* SbVSe4 (110) (space group No. 74), 10.3 Å film: DFT-PBEsol (remark: doubtful) DOS near E_F (about ±0.2 eV) 0.340 states/eV per atom
* TiRuAgAl (110) (space group No. 216), 8.9 Å film: DFT-PBEsol DOS near E_F (about ±0.2 eV) 0.845 states/eV per atom
* orthorhombic RuB2: r2SCAN+D3(BJ)-ATM DOS near E_F (about ±0.2 eV) 0.192 states/eV per atom
* PdNb2S6 (space group No. 12), 2D slab, 2 layers: DFT (LDA) DOS near E_F (about ±0.2 eV) 0.159 states/eV per atom